B3LYP-D4/C-PCM with 12 explicit outer waters gives aqueous-phase [Ni(HO<sub>2</sub>)<sub>3</sub>(H<sub>2</sub>O)<sub>3</sub>]− (octahedral, triplet, ligand bound by 3 O, protonated at O ×3; ligand, in any protonation state: peroxide) an average distance between Ni and the ligand's coordinating O of 2.083 Å, a ⟨r(Ni–OH2)⟩ of 2.124 Å, a number of hydrogen bonds donated to outer-sphere water molecules of 6 and a H-bond count with outer waters (solute as acceptor) of 10.